monoclinic HfZrSi4C6 [Cm] by HISS → computed smallest direct gap 1.544 eV
trigonal CsKAsH [P3m1] by rSCAN → computed smallest direct gap 1.276 eV
orthorhombic Ga2AlNP2 [Imm2], under an applied pressure of 2 GPa by LDA (VWN) → computed smallest direct gap 0.366 eV
Ga5Al3P8 [P3m1] by r2SCAN → computed smallest direct gap 1.958 eV